First-principles data

| formula | symmetry | system | method | surface energy [J/m2] |
|---|---|---|---|---|
| Bi7Pt10O24 (100) | P1, no. 1 | - | DFT (r2SCAN) | 0.69 |
| LuNiZnSi2 | I-4m2 | (103) surface, no spin | DFT (r2SCAN) | 1.39 |
| Lu2FeCo3 | P4332 | (110) surface | DFT (r2SCAN) | 1.91 |
| Co7Pt6 (01-15) | R-3m, no. 166 | - | DFT (r2SCAN) | 2.06 |
| CuAgP4 (111) | P-1, no. 2 | - | DFT (r2SCAN) | 0.63 |
| PtHg2 (01-12) | P-3m1, no. 164 | - | r2SCAN+rVV10 | 0.49 |
| TaZn2 | Fd-3m | (331) surface | r2SCAN+rVV10 | 2.58 |
| lithium strontium phosphate (11-20) | P31c, no. 159 | - | DFT (r2SCAN) | 0.74 |